| crystal | case | method | remark | result |
|---|---|---|---|---|
| α-Al2O3 | phosphorus atom occupying an oxygen lattice site, charge +1, atom: P with 1 O at 1.84 Å and 4 Al at 2.13 to 2.34 Å, part of the defect | PBEsol ΔSCF on r2SCAN geometries | such values missed their lab check, which had only other elements | P 2p XPS chemical shift vs. P on the Al site (q = +2) -6.42 eV |
| baddeleyite-type HfO2 | fluorine atom occupying an oxygen lattice site paired with a nitrogen interstitial, charge +1, spin 1/2, on the O site with 3 Hf at a mean 2.08 Å, about C1 symmetry, nucleus: Hf with 6 O at 2.11 to 2.21 Å, 1 N at 2.20 Å and 1 F at 2.26 Å, 2.2 Å from the atom with the most spin | HSE06 hybrid DFT | this charge is never the stable one; the isotropic part lacks core polarization | ¹⁷⁷Hf A-tensor eigenvalue of smallest magnitude -11.7 MHz; ¹⁷⁷Hf A-tensor eigenvalue of intermediate magnitude -13.2 MHz; hafnium-177 hyperfine interaction tensor eigenvalue farthest from zero -13.7 MHz |
| dissociation of SiCl3N(C(CH3)(NCH3))(CH3)* into Me-amd* and SiCl3* on Si-terminated NiSi2(111) | Me-amd: N,N'-dimethylacetamidinate | RPBE//rev-vdW-DF2 | not checked against measurements; a lower, chelated state may have been missed | energy change of the surface reaction, each species adsorbed on its own -1.24 eV |
| *Ru(CH2CCH2) → *Ru + *CH2CCH2 on Ru(0001) | - | optB88-vdW//rev-vdW-DF2 | the same calculation in rev-vdW-DF2 missed its lab check | activation energy from the adsorbed reactant 0.21 eV |